Simulation summary

- Pca2_1 Hf0.5Zr0.5O2 (100) slab in vacuum (6 cation layers), polar axis c, Hf and Zr in alternate planes, 1×2 cell, bare, doped with 2 La for Hf and 1 O vacancy per 51 Å² cell, dopants in the outermost cation layer at the face with the lower vacuum level before doping: one-shot HSE06 on r2SCAN+rVV10 orbitals and geometries (remark: not checked against measurements; the doped film is only metastable) E_sol (from h-La2O3, releasing m-HfO2) -0.436 eV per La
- unsupported (-111) nanosheet comprising 6 cationic layers of m-HfO2 (P21/c), bare, doped with 1 La for Hf and 1 interstitial H per 44 Å² cell, dopants in the second cation layer: PBEsol on r2SCAN+rVV10 geometries (remark: not checked against measurements) solution energy relative to hexagonal La2O3, H2O and monoclinic HfO2 0.810 eV per La, change in vacuum-level discontinuity on dopant incorporation (surface near the dopants minus remote surface) 0.61 eV
- unsupported (-111) nanosheet comprising 6 cationic layers of m-ZrO2 (P21/c), bare, doped with 1 La for Zr and 1 interstitial H per 44 Å² cell, dopants in the outermost cation layer: one-shot HSE06 on r2SCAN+rVV10 orbitals and geometries (remark: not checked against measurements) solution energy relative to hexagonal La2O3, H2O and monoclinic ZrO2 -1.736 eV per La